Simulation summary

PET-OMat-S (machine-learned potential) predicts that TaV (space group Pm-3m) has an energy of mixing from V and Ta in the Im-3m structure of 32.16 meV/atom.